Simulation summary

According to detailed balance with unit sticking on r2SCAN+rVV10//rev-vdW-DF2, MoO3 adsorbed on Mo(111) (remark: the same calculation in rev-vdW-DF2 missed its lab check on binding energies) has a log10 k_des (s⁻¹) at 200 °C of -70.0, a log10 k_des (s⁻¹) at 300 °C of -54.6 and a log10 k_des (s⁻¹) at 400 °C of -43.8.